{"formula": "Pd3Sn on c-BN(001)", "xc": "r2SCAN with HSE06 band edges", "remark": "this method failed its lab check", "electron barrier [eV]": 3.40, "hole barrier [eV]": 2.38}
{"formula": "β-Al1.25In0.25Ga0.5O3/β-AlGaO3 heterostructure, pseudomorphic on β-Al1.25In0.25Ga0.5O3(−201)", "xc": "a dielectric-dependent hybrid with spin–orbit coupling", "electron barrier from the first layer into the second [eV]": 0.069, "theoretical first layer's gap [eV]": 6.013, "theoretical second layer's gap [eV]": 6.209}
{"formula": "amorphous Si0.8Ga0.2O1.63N0.18 on GaSb", "xc": "r2SCAN", "remark": "a learned potential made the glass; this method failed its lab check", "insulator density [g/cm³]": 2.625, "insulator's optical permittivity": 2.378}
{"formula": "As2Te3(201) (C2/m) grown on YInO3(10-10) (P6_3cm)", "xc": "r2SCAN+rVV10 with HSE06 band edges", "valence offset (film less substrate) [eV]": 1.40, "conduction offset (film less substrate) [eV]": -1.51}